| crystal | symmetry | theory | result |
|---|---|---|---|
| Ti₂MnGa | P4/mmm, tetragonal | r2SCAN | site moments (Ti) -0.85 μB; site moments (Mn) 3.56 μB |
| BiRuSbO₆ | P3̄1c, trigonal | r2SCAN | nearest neighbours (Ru–O) 2.00 Å; nearest neighbours (Sb–O) 2.00 Å; nearest neighbours (Bi–O) 2.39 Å |
| V₂RhPd | P4/mmm, tetragonal | r2SCAN | permittivity at 633 nm (ε1) -7.0; permittivity at 633 nm (ε2) 37 |
| BiGa₂O₂(AsO₄) | C2/c, monoclinic | r2SCAN | field gradient Vzz (Bi) 24.3 ×10²¹ V/m²; field gradient's asymmetry (Bi) 0.95; quadrupole coupling size (Bi) 248 MHz; highest NQR line (Bi) 38.2 MHz; field gradient Vzz (Ga) 7.32 ×10²¹ V/m²; field gradient's asymmetry (Ga) 0.72 |
| LaCrAs₂ | R3̄m, rhombohedral | r2SCAN | quadrupole coupling size (Cr) 4.27 MHz; highest NQR line (Cr) 2.14 MHz; field gradient Vzz (As) 1.26 ×10²¹ V/m²; field gradient's asymmetry (As) 0.00; quadrupole coupling size (As) 9.49 MHz; highest NQR line (As) 4.74 MHz |
| Mg(NH₃)₂Br₂ | Pnma, orthorhombic | HSE06 | theoretical least direct gap 5.60 eV; theoretical band gap with spin-orbit coupling 5.53 eV |
| SrPd₄SnAs₂ | P4/mmm, tetragonal | r2SCAN | mean Bader charge (Sr) 1.43 e; mean Bader charge (Pd) -0.35 e; mean Bader charge (Sn) 0.70 e; mean Bader charge (As) -0.36 e |
| BaTeSe | Imm2, orthorhombic | r2SCAN+rVV10 | states at the Fermi level 0.19 per eV per atom |
| FrCoFeF₆ | Imma, orthorhombic | r2SCAN+U | electron density of states mass 10 m_e; effective density of conduction states at 300 K 8.3e+20 per cm³; distance to the next conduction band of its spin 0.00 eV; distance to the conduction bottom of the other spin 2.04 eV; hole mass 12 m_e; hole density of states mass 6.1 m_e |
| Mg₃PtZn | Pmmn, orthorhombic | r2SCAN | volume 18.4 Å³ per atom |
| Hf₄VSn | C2/c, monoclinic | r2SCAN | net magnetic moment 0.05 μB per atom |
| Sc₆PdIn₃ | P2₁/m, monoclinic | r2SCAN | formation energy -0.51 eV per atom |